DFT results

FeCoSr2O6 (I4/mmm)
functional: r²SCAN+U
states at the Fermi level: 0.12 per eV per atom